DFT results

[r2SCAN on r2SCAN+rVV10 geometries] structurally distorted (100)-oriented cubic TaN with a bare surface, surface Ta atom (bonded to 5 N, and to S of the adsorbate; 0.6 Å below the adsorbate-free surface's top heavy atom) beside intact adsorbed EtSH, coverage 0.65 × 10¹⁴ cm⁻² (remark: the thin slab distorts; the surface is metastable, as it has a lower form): ground-state Bader charge of Ta = 1.83 e, QTAIM charge of Ta in the presence of the core hole, including the hole's charge = 1.33 e